1. Si3Ge in the P-4m2 structure with 12.5% Sb occupancy of the Ge sublattice (1.5×10²¹ cm⁻³), chemically ordered alloy, periodic neutral impurities, r2SCAN lattice of the undoped host, spin-orbit coupling neglected: r²SCAN (remark: the same calculation in HSE06 missed its lab check; the sampled k-points may miss some valleys) optical effective mass of the undoped host with the same number of electrons added in a jellium background 0.461 m_e, unscreened ωp of the jellium-compensated pristine host at equal electron concentration 2.12 eV
2. Si3Ge (P-4m2) with Te on 2.08% of the Si sites (7.5×10²⁰ cm⁻³), ordered alloy, periodic array of neutral dopants, site beside 2 Si and 2 Ge, at the undoped r2SCAN lattice, site symmetry mm2, no spin-orbit coupling: TASK on r²SCAN geometries (remark: the same calculation in HSE06 missed its lab check; another form is close in energy, and other methods may prefer it) m*_opt (undoped host, rigid bands, same electron concentration) 0.453 m_e, unscreened plasma energy of the undoped host in the rigid-band approximation at the same electron concentration 2.14 eV
3. Si (Fd-3m) substitutionally doped with 1.5×10²¹ cm⁻³ Bi (3.12 at.%), regularly spaced neutral dopants, constrained to the pristine r2SCAN cell, no SO coupling: HSE06 on r²SCAN geometries (remark: this method missed its lab check) m*_opt (undoped host, rigid bands, same electron concentration) 0.359 m_e, unscreened plasma energy of the undoped host in the rigid-band approximation at the same electron concentration 2.44 eV
4. c-Si (Fd-3m) at a substitutional Tl doping level of 7.7×10²⁰ cm⁻³ (atomic fraction 1.56%), regularly spaced neutral dopants, constrained to the pristine r2SCAN cell, no SO coupling: r²SCAN (remark: the same calculation in HSE06 missed its lab check) Drude effective mass for an equal density of holes in the rigid bands of the undoped host 0.365 m_e, unscreened plasma frequency ħω_p (rigid-band model of the undoped host, same hole density) 1.71 eV